Simulation summary

LuBrI2 (P21/m), +0.75% biaxial strain in the (010) plane / rVV10 / lowest Γ-point phonon frequency excluding acoustic modes (imaginary reported as negative) 32.48 cm⁻¹
BeZn3S2TeSe (#38) / RS-DDH / calculated band gap Eg 2.61 eV
VCl3 (#167) / DFT (PBEsol) / average DOS within approximately ±0.4 eV of the Fermi level 0.603 states/eV per atom / spin polarization near the Fermi level 99.93 % / maximum local spin moment 1.801 Bohr magnetons
SnSi3 (Cm) / DFT-LDA / calculated band gap Eg 0.33 eV
Co2Mn3O8 (#186) / r2SCAN meta-GGA (remark: not the ground state; doubtful: the cell isn't fully relaxed) / directionally averaged hole effective mass (harmonic mean) 2.007 m0 / maximum local spin moment 2.704 Bohr magnetons
TiMoSi4C6 (#25) / r2SCAN meta-GGA (remark: without LO-TO splitting) / highest-frequency Γ mode without LO–TO splitting 877 cm⁻¹
La2Co4SiGe3 (#38) / SevenNet-l3i5 (machine-learned potential) / bulk elastic modulus 111 GPa
LuIn2Te2S2 (#8) / r2SCAN meta-GGA (remark: without LO-TO splitting) / highest-frequency Γ mode without LO–TO splitting 241 cm⁻¹